Calculated properties

## an extra Rh atom in amorphous SiO2 of ordinary density, built by bond switching, charge 0, mean over cells
r²SCAN results
remark: the glass is a bond-switching model
Bader net charge q$_B$ of Rh at the top of the migration barrier: 0.07 e
N↑ − N↓ at the saddle point of migration: 1 μ_B
minimum Rh–neighbour separation at the saddle point of the migration path: 2.27 Å
network deformation energy of the glass in the activated state of the diffusion hop: 0.91 eV

## titanium carbide (Fm$\bar{3}$m), rhodium diffusing by the vacancy mechanism, on C's site, paired with a vacancy of C
r²SCAN results
Bader charge on Rh in the most stable configuration: -1.14 e
magnetic moment of the rhodium atom in the minimum-energy configuration: 0 μ_B
ΔV$_{rel}$ (ground state): 15.8 Å3
shortest Rh-Ti distance in the lowest-energy state: 2.19 Å
shortest Rh-C distance in the lowest-energy state: 2.37 Å

## TiTaN$_2$ (I4$_1$/amd), migration of the Rh$_\text{N}$–V$_\text{N}$ pair, an ordered alloy
r²SCAN results
q$_{Bader}$(Rh) at the transition state: -1.25 e
m_Rh at the TS: 0 μ_B
saddle-point relaxation volume: 17.0 Å3
shortest Rh–N separation in the transition-state geometry: 2.11 Å
shortest Rh–Ti separation in the transition-state geometry: 2.29 Å
shortest Rh–Ta separation in the transition-state geometry: 2.39 Å

## amorphous Y$_2$Si$_2$O$_7$ with one added Rh atom, charge +3, mean over cells' lowest sites
r²SCAN results
remark: a learned potential made the glass
net atomic charge of Rh from Bader analysis: 1.32 e
total spin moment M$_{tot}$: 0.0 μ_B

## amorphous Si$_4$O$_5$N$_2$ with one added Rh atom, charge +1, mean over cells' lowest sites
r²SCAN results
remark: a learned potential made the glass
net atomic charge of Rh from Bader analysis: 0.39 e
total spin moment M$_{tot}$: 1 μ_B

## iridium (Fm$\bar{3}$m), cleavage along a (111) plane doped with Rh at Ir sites, 3.91 Rh per nm² or 1 per 4 primitive cells of the plane, neutral cell, cut between atomic planes 2.22 Å apart, with Rh on the relaxed surface after cleaving
r²SCAN results
q$_{Bader}$(Rh): 0.09 e
shortest Rh-Ir interatomic distance: 2.69 Å
height h_Rh above the highest host surface atom: 0.03 Å

## adsorbate-free Rh (111) facet, surface Rh atom (bonded to 9 Rh, and to Si of the adsorbate; 0.1 Å above the adsorbate-free surface's top heavy atom) beside intact adsorbed SiH2, coverage 1.01 per nm²
r2SCAN on r2SCAN+rVV10 geometries results
remark: partly dissociated, with a bond stretched by over 18%; at best metastable, as a reacted form is lower
initial-state Bader charge of Rh (no core hole): -0.35 e
QTAIM charge of Rh in the presence of the core hole, including the hole's charge: -0.39 e